According to r2SCAN ΔSCF on r2SCAN+rVV10 geometries, a Cl atom (in Cl2Hf; bonded to Hf, and to Hf of the surface) of the adsorbed product of the step O-H* + O-HfCl3* → (O)2HfCl2* + HCl (earlier: HfCl4 binds at O-H and loses Cl as HCl) on hydroxylated m-HfO2(-111) slab with 2.3 singly coordinated and 2.3 bridge-bonded OH groups per nm² of surface (coverage 0.76 per nm²) (remark: its lab check passed, but had no case like this; the product may have lower forms) has a Cl 2p3/2 core-level binding energy (CLBE, from the surface's pre-adsorption vacuum level, aligned to one measured peak) of 204.63 eV. According to r2SCAN ΔSCF on r2SCAN+rVV10 geometries, a Cl atom (bonded to Si, and to Ru of the surface) of intact adsorbed SiCl2 on bare Ru(0001) (coverage 0.99 per nm²) (remark: its lab check passed, but had no case like this; at best metastable, as a reacted form is lower) has a Cl 2p3/2 core-level binding energy relative to EF (calibrated against one experimental peak) of 198.73 eV. At the r2SCAN ΔSCF on r2SCAN+rVV10 geometries level, a Cl atom (bonded to Mo) of intact adsorbed MoOCl4 on bare Ir(111) surface (coverage 0.98 per nm²) (remark: its lab check passed, but had no case like this; partly dissociated, with a bond stretched by over 18%; at best metastable, as a reacted form is lower; a charge-transfer final state, so the main line may lie higher) shows a Cl 2p3/2 core-level binding energy relative to EF (calibrated against one experimental peak) of 197.61 eV. According to HSE06 ΔSCF on r2SCAN+rVV10 geometries, a Cl atom (in ClSi; bonded to Si) of the adsorbed product of the step O-H* + (O)2SiCl2* → (O)3SiCl* + HCl (earlier: SiCl4 binds at O-H and loses Cl as HCl, then the grafted group loses Cl as HCl to another O-H) on non-crystalline SiO2 carrying 4.1 OH per nm² of surface (coverage 0.69 per nm²) (remark: its lab check passed, but had no case like this; one small patch, and a learned potential made the glass; the surface is metastable, as it has a lower form; the product may have lower forms) has a Cl 2p3/2 core-level binding energy (CLBE, from the surface's pre-adsorption vacuum level, aligned to one measured peak) of 205.80 eV. At the r2SCAN ΔSCF on r2SCAN+rVV10 geometries level, a Cl atom (in Cl2Si; bonded to Si; one of 2 alike) of reacted SiCl4 (split into Cl2Si (on O) and 2 × Cl (on Al)) on clean a-Al2O3 slab (coverage 0.90 per nm²) (remark: its lab check passed, but had no case like this; one small patch, and a learned potential made the glass; other products may be lower) shows a Cl 2p3/2 core-level binding energy (CLBE, from the surface's pre-adsorption vacuum level, aligned to one measured peak) of 206.52 eV. According to RPBE ΔSCF on r2SCAN+rVV10 geometries, a Cl atom (bonded to 3 Mo of the surface; one of 2 alike) of reacted Cl2 (split into 2 × Cl (on Mo)) on Mo(110)-(2×1) with 0.5 ML of O in threefold hollow sites (coverage 0.89 per nm²) (remark: other products may be lower) has a Cl 2p3/2 core-level binding energy relative to EF (calibrated against one experimental peak) of 198.99 eV. At the PBEsol ΔSCF on r2SCAN+rVV10 geometries level, a Cl atom (bonded to 2 Zr of the surface; one of 2 alike) of the adsorbed product of the step HfCl3* → HfCl2* + Cl* (earlier: HfCl4 dissociates at its bond to Cl) on clean monoclinic ZrO2(-111) slab (coverage 0.75 per nm²) (remark: its lab check passed, but had no case like this; the product may have lower forms) shows a Cl 2p3/2 core-level binding energy (CLBE, from the surface's pre-adsorption vacuum level, aligned to one measured peak) of 203.24 eV. According to RPBE ΔSCF on r2SCAN+rVV10 geometries, a Cl atom (in Cl3Hf; bonded to Hf, and to Rh of the surface; one of 2 alike) of the adsorbed product of the step HfCl4 → HfCl3* + Cl* on bare Rh(111) surface (coverage 1.01 per nm²) (remark: its lab check passed, but had no case like this; the product may have lower forms) has a Cl 2p3/2 core-level binding energy relative to EF (calibrated against one experimental peak) of 198.77 eV. According to r2SCAN ΔSCF on r2SCAN+rVV10 geometries, a Cl atom (bonded to Al and 2 Ru of the surface) of reacted ClF3 (split into Cl (on Al and Ru), F (on Al and Ru) and 2 × F (on Al)) on bare, unpassivated (110) RuAl (coverage 1.00 per nm²) (remark: its lab check passed, but had no case like this; other products may be lower) has a Cl 2p3/2 core-level binding energy relative to EF (calibrated against one experimental peak) of 198.79 eV. According to r2SCAN ΔSCF on r2SCAN+rVV10 geometries, a Cl atom (bonded to S; one of 2 alike) of gaseous sulfuryl chloride (SO2Cl2) (isolated molecule) has a Cl 2p3/2 core ionization energy (vacuum-level reference, calibrated using one measured peak) of 207.33 eV, a Cl 2p3/2 binding energy shift relative to Cl bonded to H in gas-phase HCl of -0.06 eV, an initial-state contribution to the Cl 2p3/2 core-level shift relative to Cl bonded to H in gas-phase HCl of 1.27 eV and an electronic relaxation part of the chlorine 2p3/2 XPS shift, referenced to Cl attached to H in HCl vapour of -1.33 eV. At the r2SCAN ΔSCF on r2SCAN+rVV10 geometries level, a Cl atom (bonded to Zr, and to Ti of the surface; Cl-Zr 2.51 Å, Cl-surface Ti 2.45 Å; one of 2 alike) of intact adsorbed ZrCl4 on bare (001) surface of C54-TiSi2 (coverage 0.64 per nm²) (remark: its lab check passed, but had no case like this; the thin slab distorts; the surface is metastable, as it has a lower form; partly dissociated, with a bond stretched by over 18%) shows a Cl 2p3/2 core-level binding energy relative to EF (calibrated against one experimental peak) of 199.20 eV. According to PBEsol ΔSCF on r2SCAN+rVV10 geometries, a Cl atom (bonded to 3 Cu of the surface) of the adsorbed product of the step SiH2Cl2 → SiH2Cl* + Cl* on bare Cu(111) surface (coverage 1.14 per nm²) (remark: its lab check passed, but had no case like this; the product may have lower forms) has a Cl 2p3/2 core-level binding energy relative to EF (calibrated against one experimental peak) of 198.41 eV. At the r2SCAN ΔSCF on r2SCAN+rVV10 geometries level, a Cl atom (bonded to Hf, and to Al of the surface; one of 2 alike) of intact adsorbed HfCl4 on AlN(0001) with 0.75 F per top-layer Al atom (coverage 1.00 per nm²) (remark: its lab check passed, but had no case like this; the slab has an unscreened polarization field; the slab's own field lowers the top's lines by roughly 0.55 eV against the substrate's; a bond of the surface opens) shows a Cl 2p3/2 core-level binding energy (CLBE, from the surface's pre-adsorption vacuum level, aligned to one measured peak) of 205.64 eV. At the PBEsol ΔSCF on r2SCAN+rVV10 geometries level, a Cl atom (bonded to Hf; one of 4 alike) of intact adsorbed HfCl4 on H-terminated Si0.5Ge0.5(100)-(2×1) (one H per dimer atom) (coverage 0.82 per nm²) (remark: its lab check passed, but had no case like this; one random arrangement of the alloy) shows a Cl 2p3/2 core-level binding energy (CLBE, from the surface's pre-adsorption vacuum level, aligned to one measured peak) of 204.28 eV. According to r2SCAN ΔSCF on r2SCAN+rVV10 geometries, a Cl atom (bonded to Si; Cl-Si 2.20 Å; one of 2 alike) of intact adsorbed Si2Cl6 on Si3N4 (amorphous, 4.3 NH2 + 4.3 NH per nm²) (coverage 0.86 per nm²) (remark: its lab check passed, but had no case like this; one small patch, and a learned potential made the glass; the surface is metastable, as it has a lower form) has a Cl 2p3/2 core-level binding energy (CLBE, from the surface's pre-adsorption vacuum level, aligned to one measured peak) of 202.60 eV. According to r2SCAN ΔSCF on r2SCAN+rVV10 geometries, a Cl atom (bonded to Al, and to In of the surface) of intact adsorbed AlCl3 on bare amorphous InGaZnO4 (coverage 0.86 per nm²) (remark: its lab check passed, but had no case like this; one small patch, and a learned potential made the glass) has a Cl 2p3/2 core-level binding energy (CLBE, from the surface's pre-adsorption vacuum level, aligned to one measured peak) of 204.76 eV. According to r2SCAN ΔSCF on r2SCAN+rVV10 geometries, a Cl atom (bonded to B; one of 3 alike) of intact adsorbed BCl3 on bare Si(100), with buckled dimers (p(2×2)) (coverage 0.85 per nm²) (remark: its lab check passed, but had no case like this; at best metastable, as a reacted form is lower) has a Cl 2p3/2 core-level binding energy (CLBE, from the surface's pre-adsorption vacuum level, aligned to one measured peak) of 203.24 eV. At the PBEsol ΔSCF on r2SCAN+rVV10 geometries level, a Cl atom (bonded to Mo; one of 2 alike) of intact adsorbed MoOCl4 on (111) face of TiN with a full O adlayer, one-third H-capped, occupying the positions of the missing next N layer (coverage 1.08 per nm²) (remark: its lab check passed, but had no case like this; an idealized termination; a bond of the surface opens; a charge-transfer final state, so the main line may lie higher) shows a Cl 2p3/2 core-level binding energy relative to EF (calibrated against one experimental peak) of 198.16 eV. According to RPBE ΔSCF on r2SCAN+rVV10 geometries, a Cl atom (in Cl4W; bonded to W; one of 2 alike) of reacted WCl6 (split into Cl4W (on Ni and Si) and 2 × Cl (on Si)) on bare NiSi(010), in the setting Pnma, whose b is the shortest axis (coverage 0.89 per nm²) (remark: its lab check passed, but had no case like this; the thin slab distorts; the surface is metastable, as it has a lower form; other products may be lower) has a Cl 2p3/2 core-level binding energy relative to EF (calibrated against one experimental peak) of 198.06 eV. At the RPBE ΔSCF on r2SCAN+rVV10 geometries level, a Cl atom (bonded to Al and 2 Ni of the surface) of reacted Si2Cl6 (split into Cl5Si2 (on Ni) and Cl (on Al and Ni)) on bare, unpassivated (110) NiAl (coverage 1.08 per nm²) (remark: its lab check passed, but had no case like this; other products may be lower) shows a Cl 2p3/2 core-level binding energy relative to EF (calibrated against one experimental peak) of 198.95 eV. At the PBEsol ΔSCF on r2SCAN+rVV10 geometries level, a Cl atom (bonded to Ti; one of 2 alike) of intact adsorbed TiCl4 on bare Al(111) surface (coverage 0.91 per nm²) (remark: its lab check passed, but had no case like this) shows a Cl 2p3/2 core-level binding energy relative to EF (calibrated against one experimental peak) of 198.10 eV. At the RPBE ΔSCF on r2SCAN+rVV10 geometries level, a Cl atom (bonded to B, and to W of the surface; one of 3 alike) of intact adsorbed BCl3 on bare W(110) surface (coverage 0.88 per nm²) (remark: its lab check passed, but had no case like this; at best metastable, as a reacted form is lower) shows a Cl 2p3/2 core-level binding energy relative to EF (calibrated against one experimental peak) of 199.73 eV.